According to DFT-PBEsol, the (110) surface of B2 ScAg in Pm-3m (12.0 Å film) has a surface energy γ of 1.28 J m⁻².

According to DFT-r2SCAN, the (0 1 0) SiGe$_2$N$_4$ surface in P2$_1$/m (film 7.6 angstroms in thickness) has a surface energy γ of 2.49 J m⁻².